Computed values

B at the Σ3 (110) twist grain boundary in bcc W, interstitial, 1.17 solute atoms per nm² by r2SCAN -> shortest B-W distance 2.08 Å, Bader charge of the B solute -1.29 e, expansion normal to the boundary, relative to the clean one 0.06 Å